Calculated properties

According to HSE06, C₁₉H₁₆F₄O (No. 2) has a computed band-gap energy of 3.47 eV.

According to r²SCAN+U, K₃CeBr₆ (potassium cerium bromide) (No. 14) has a computed band-gap energy of 2.15 eV.

According to HSE06, BaP₄O₁₁ (No. 14) has a computed band-gap energy of 7.15 eV.

According to r2SCAN, Hf2Pd3Cu3 (R32) has a computed band-gap energy of 0.00 eV.

At the HSE06 level, Rb₂AgF₅ (rubidium silver fluoride) (No. 123) shows a computed band-gap energy of 2.17 eV.

At the HSE06 level, Rb₂TcI₂Br₄ (No. 12) shows a computed band-gap energy of 2.31 eV.

According to HSE06, C₁₅H₆BrF₄N (No. 2) has a computed band-gap energy of 2.86 eV.

At the r2SCAN level, intermetallic Pd₂Cu₃Au (No. 65) shows a computed band-gap energy of 0.00 eV.

According to r2SCAN, intermetallic VWFe₂ (No. 123) has a computed band-gap energy of 0.00 eV.

At the HSE06 level, LuInO₃ (lutetium indium oxide) (No. 62) shows a computed band-gap energy of 4.11 eV.

According to HSE06, Tl₃AcNp₂Te₆ (thallium actinium neptunium telluride) (No. 12) has a computed band-gap energy of 1.21 eV.

At the HSE06 level, La₃ScTe₄ (lanthanum scandium telluride) (No. 65) shows a computed band-gap energy of 0.00 eV.

At the r²SCAN+U level, LiSrCoF6 (P21/c) shows a computed band-gap energy of 2.70 eV.

At the r2SCAN level, intermetallic MnNi₁₂Cu₃ (No. 123) shows a computed band-gap energy of 0.00 eV.

At the HSE06 level, Sr₃CaO₄ (strontium calcium oxide) (No. 221) shows a computed band-gap energy of 4.86 eV.

At the HSE06 level, CaBr4 (P-1) shows a computed band-gap energy of 2.94 eV.